Computed values

PET-OMat-S (machine-learned potential) gives BiInNi3Ag (P-6m2) a formation energy of 0.23 eV atom⁻¹.

r2SCAN predicts that MoHfTi2C4 (C2/m) (uniaxially strained by -2.4% along [010]) has a maximum distance from Hf to its first-shell neighbors of 2.254 Å and a mean ε_trans of 0.539 %.

HSE06@PBE gives a sheet of WMoS2Se2 (+2.25% biaxial strain in its plane) a theoretical minimum direct band gap of 1.936 eV.

MACE-MPA-0 (machine-learned potential) predicts that PbZrGeSiO8 (P2) has a formation energy of -2.10 eV atom⁻¹.